ωB97M-V//ωB97X-D3(BJ) gives the gas-phase dissociation Ta(NtBu)(NH2)2⁺ → Ta(NtBu)(NH2) + NH2⁺ (remark: not checked against measurements) a dissociation energy at 0 K of 9.30 eV.
ωB97M-V//ωB97X-D3(BJ) predicts that the gas-phase dissociation Hacac⁻ → CH3C(O)CHC(CH2)OH + H⁻ (parent molecule: acetylacetone (enol)) (remark: not checked against measurements; more diffuse functions might bind the anion more; the ion is at best metastable; a dipole-bound anion wouldn't show in this basis) has a dissociation energy at 0 K of 2.94 eV.
ωB97M-V//ωB97X-D3(BJ) gives removal of one neutral hydrogen atom from PHCl⁺ in vacuum to leave PCl⁺ (remark: not checked against measurements) a dissociation energy at 0 K of 3.15 eV.
ωB97M-V//ωB97X-D3(BJ) gives the gas-phase dissociation PH2(iPr)⁺ → PH2⁺ + iPr (remark: not checked against measurements) a dissociation energy at 0 K of 3.83 eV.